Computed values

r2SCAN meta-GGA run on BaSr3Mg4 (P4/mmm) finished: imaginary part of the interband dielectric function at 3 eV = 5.4, imaginary part of the interband dielectric function at 5 eV = 1.6